Computed values

r²SCAN+rVV10 gives a near-interface Si dangling bond backed by three C, Al2O3 on 4H-SiC(0001) (0.8 Å into the 4H-SiC from interface 1, the Si face, (0001), of 4H-SiC against Al2O3, total charge 0, reaction: Si• + NH3 → Si-NH2 + H) (remark: one path at one site in one model; an end point may not be fully relaxed; more than one step, with one saddle converged; not checked against measurements) a TS energy referenced to the separated reactants, neutral dangling bond and gas-phase NH3 of 0.48 eV.